Computed values

[PBEsol] Si: silicon with 1 Ga, 1 N and 2 H added, and 1 Si removed, structure 912d5f: energy relative to the starting structure = -0.19 eV